First-principles data

r²SCAN run on monoclinic NiMnSi₂ [P2₁], (100) face finished: surface formation energy = 1.67 J/m2
r²SCAN run on ThRe2SiC [Pnma], no spin finished: enthalpy of formation = -0.54 eV atom⁻¹